NbWPt2Te8 in Pmm2 / r2SCAN+rVV10 / density of states within about 0.4 eV of the Fermi level: 0.448 states/eV per atom
Y5S6 in C2/m, shear strain of +2.25% between the [010] and [001] directions / AM05 / density of states within about 0.4 eV of the Fermi level: 0.356 states/eV per atom
In3NAsSb in Cm, Cm atomic arrangement with 67% mixed pairs / LDA / density of states within about 0.4 eV of the Fermi level: 0.195 states/eV per atom
IrTl2PO8 in Cmmm / SCAN+rVV10 / density of states within about 0.4 eV of the Fermi level: 0.176 states/eV per atom / spin polarisation near the Fermi level: 25.02 % / largest spin moment on one atom: 0.757 μB